First-principles data

| crystal | symmetry | method | formation energy [eV per atom] |
|---|---|---|---|
| Mn3Ga2O8 | C2/m | HSE06 | -1.9 |